{"formula": "tetragonal Cu3Pt2GaIr6S16", "sg": "#121", "xc": "HSE06", "Young's modulus [GPa]": 145, "shear modulus [GPa]": 56, "bulk modulus [GPa]": 117}